- NaYMnWO6 (P2_1, monoclinic): a test of r²SCAN's magnetic order (no splitting calculated) (remark: not an altermagnet) mean altermagnetic splitting in HSE06 0.000 eV
- Co2P3O10 (P-1): a test of r²SCAN+U+rVV10's magnetic order (no splitting calculated) (remark: not an altermagnet) mean altermagnetic splitting in HSE06 0.000 eV
- CuMg2IrO6 (P2_1/c, monoclinic): HSE mean altermagnetic splitting in HSE06 0.086 eV
- Tl4Ni7(PO4)6 (Cm, monoclinic): a test of r²SCAN+U's magnetic order (no splitting calculated) (remark: not an altermagnet) mean altermagnetic splitting in HSE06 0.000 eV